Calculated properties

[DD-r²SCANH+SOC] C₇H₈O₂S [#2]: calculated bandgap energy = 5.35 eV
[HSE06] BaMgAgGa [R3m], +3.6% uniaxial strain along [0001], other dimensions held: calculated bandgap energy = 0.00 eV
[vdW-DF-cx] Y₄CGa₂ [#139]: calculated bandgap energy = 0.00 eV
[HSE06] Ga₂AlB₂N₅ [#160], under an applied pressure of 9 GPa: calculated bandgap energy = 4.00 eV
[MVS] Ti4N5 [I4/m]: calculated bandgap energy = 0.00 eV
[HSE06] CaCd₂AsSb [#156]: calculated bandgap energy = 0.45 eV
[HSE06] RbKS₅ [#8]: calculated bandgap energy = 2.34 eV
[HSE06] K2MgI4 [Cmmm]: calculated bandgap energy = 4.19 eV
[PBEsol+DMFT] ScMnRuGe₂ [#119], cell parameters taken from YMnRuGe₂: calculated bandgap energy = 0.00 eV
[rev-vdW-DF2] ZrSn₂Se₆ [#164] (remark: doubtful: two programs disagree under rev-vdW-DF2): calculated bandgap energy = 0.25 eV
[PBE0] Ag₄Cd₂Si₂SeSTe₆ [#1]: calculated bandgap energy = 1.69 eV
[LDA] Mo4SeTe7 [P3m1], -2.4% biaxial strain in the (0001) plane: calculated bandgap energy = 0.39 eV
[HSE06] Mo₄N₃ [#139]: calculated bandgap energy = 0.00 eV
[HSE06+D3(BJ)] HfPt₂Se₆ [#12]: calculated bandgap energy = 1.04 eV
[r2SCAN] Fe3Co3Cu4 [P3m1]: calculated bandgap energy = 0.00 eV
[HSE06] AuTaNbSb₃ [#24]: calculated bandgap energy = 0.00 eV
[HSE06] SrAg₂S₂ [#141]: calculated bandgap energy = 3.10 eV
[PBEsol] Mg₂CuAlTe₄ [#121]: calculated bandgap energy = 1.43 eV
[B1WC] XeF₂ [#139]: calculated bandgap energy = 4.61 eV
[PBEsol+SOC] Fe7Co2 [P-3m1], +1.5% biaxial strain in the (0001) plane: calculated bandgap energy = 0.00 eV
[optPBE-vdW] TaMo₈ [#139], +0.5% biaxial strain parallel to (100): calculated bandgap energy = 0.00 eV
[vdW-DF] L12 NbRu₃ [#221], -2.4% axial strain in the [110] direction: calculated bandgap energy = 0.00 eV; vs lab value: unstrained NbRu3 (phase not stated): band gap = 0 eV (a metal, no gap)
[r2SCAN] TiCo2NiSi4 [Pm]: calculated bandgap energy = 0.00 eV
[revTPSS] Au₂Ga₂C₃ [#160]: calculated bandgap energy = 0.00 eV
[r²SCAN+rVV10] Ge₃S₄Te₂ [#156]: calculated bandgap energy = 0.00 eV
[PBEsol] SiGe4C3 [I-42m]: calculated bandgap energy = 0.33 eV
[r2SCAN] D019 Ti₃In, uniaxial [11̄00] strain of +1%, laterally clamped: calculated bandgap energy = 0.00 eV
[HSE06] VNi₇ [#187], cell parameters taken from HfNi₇: calculated bandgap energy = 0.00 eV
[PBEsol] La₃Co₂Zn₂ [#12]: calculated bandgap energy = 0.00 eV
[rev-vdW-DF2] InGaO₃ [#36]: calculated bandgap energy = 1.43 eV; vs lab value: InGaO3 (β-Ga2O3 type, C2/m): band gap = 3.3 eV (approximate)
[HSE06] Cu₂ZnGeTe₃Se [#1], P1 site ordering, fraction of unlike pairs = 42%: calculated bandgap energy = 0.35 eV
[PBEsol] V₅Ru₄Co [#123], -2.25% biaxial strain parallel to (001): calculated bandgap energy = 0.00 eV